Computed values

Within PBE0-D3(BJ)//ωB97X-D3(BJ), the gas-phase dissociative electron attachment e⁻ + MeOH → OCH3 + H⁻ (parent molecule: methanol) (remark: not checked against measurements) is found to have a reaction threshold energy from thermochemistry at 0 K of 3.61 eV.

the gas-phase dissociative electron attachment e⁻ + Si(vinyl)F → Si(vinyl) + F⁻ was studied in ωB97M-V//ωB97X-D3(BJ) (remark: not checked against measurements), where its reaction threshold energy from thermochemistry at 0 K equals 3.00 eV.